Computed values

crystal & theory & remark & result \\
\hline
surface reaction between Al(CH₃)₃Br* and MoO₂Br* giving Al(CH₃)₂Br* and MoO₂(CH₃)Br* on molybdenum (110) & harmonic transition-state theory on optB88-vdW//rev-vdW-DF2 & the same calculation in rev-vdW-DF2 missed its lab check on barriers; an adsorbate has partly split; a pose with a barely broken bond is lower; the path may rise further; only an estimate, as no saddle converged; a reactant or product has no intact minimum; further bonds break past the saddle & log10 of the forward rate constant in s⁻¹ (200 °C, per site at unit coverages) 1.6; log10 of the forward rate constant in s⁻¹ (300 °C, per site at unit coverages) 3.4; log10 of the forward rate constant in s⁻¹ (400 °C, per site at unit coverages) 4.7 \\
Al(CH₃)I₂* → Al(CH₃)I* + I* on the Al-terminated Al₃Ta(110) surface & harmonic transition-state theory on rev-vdW-DF2 & this method missed its lab check on barriers & log10 of the forward rate constant in s⁻¹ (200 °C) 9.2; log10 of the forward rate constant in s⁻¹ (300 °C) 9.8; log10 of the forward rate constant in s⁻¹ (400 °C) 10.2; log10 of the backward rate constant in s⁻¹ (300 °C, per site at unit coverages) 11.4; log10 of the reaction probability per collision from the gas (300 °C) 0.0 \\
*CHCHCHCHCH → *CHCHCCHCH + *H on theta-CuAl₂(001) (Al-terminated) & harmonic transition-state theory on RPBE//rev-vdW-DF2 & - & log10 of the forward rate constant in s⁻¹ (200 °C) 4.1; log10 of the forward rate constant in s⁻¹ (300 °C) 5.8; log10 of the forward rate constant in s⁻¹ (400 °C) 6.9; log10 of the backward rate constant in s⁻¹ (300 °C, per site at unit coverages) 4.4 \\
surface dissociation step SiH₂Cl* + * → SiH₂* + Cl* on Ni/Si-terminated NiSi(111) & harmonic transition-state theory on r2SCAN+rVV10//rev-vdW-DF2 & the same calculation in rev-vdW-DF2 missed its lab check on barriers & log10 of the forward rate constant in s⁻¹ (200 °C) 8.8; log10 of the forward rate constant in s⁻¹ (300 °C) 9.4; log10 of the forward rate constant in s⁻¹ (400 °C) 9.9; log10 of the backward rate constant in s⁻¹ (300 °C, per site at unit coverages) 4.3 \\